First-principles data

## clean monoclinic HfO2(-111) surface, surface Hf atom (bonded to 6 O, and to Cl of the adsorbate; 1.3 Å below the adsorbate-free surface's top heavy atom) beside intact adsorbed AlMe2Cl, θ = 0.76 nm⁻²
r²SCAN ΔSCF on r²SCAN+rVV10 geometries results
remark: its lab check passed, but had no case like this; its calibration, in a metal, may not carry over; less sure for a transition metal in a compound
core-level Hf 4f7/2 binding energy (from the vacuum level of the adsorbate-free surface, calibrated to one measured line): 21.70 eV